First-principles data

InGa4P2Sb3 (space group I-4m2); GGA-PBEsol (remark: without LO-TO splitting); highest phonon wavenumber at q = 0 (without LO–TO splitting) 313 1/cm
Zn4SeS2Te (space group I-4), +1% biaxial strain in the (100) plane; r2SCAN meta-GGA (remark: without LO-TO splitting); highest phonon wavenumber at q = 0 (without LO–TO splitting) 298 1/cm
Ti3Mn (space group Immm), at 4.5 GPa; HSE06 hybrid DFT (remark: without LO-TO splitting); highest phonon wavenumber at q = 0 (without LO–TO splitting) 313 1/cm
Sn3S (space group R-3c); PET-OMat-S (machine-learned potential) (remark: without LO-TO splitting); highest phonon wavenumber at q = 0 (without LO–TO splitting) 160 1/cm